First-principles data

| Compound | Symmetry | Functional | L* value | a* coordinate in CIELAB color space | CIELAB yellow-blue coordinate b* | C*_ab |
|---|---|---|---|---|---|---|
| cubic Sr2ScRhO6 | Fm-3m | DFT-r2SCAN | 41 | 18 | 8 | 20 |
| trigonal Hf3ZrC2Se2 | P3m1 | DFT-r2SCAN | 73 | 3 | 11 | 11 |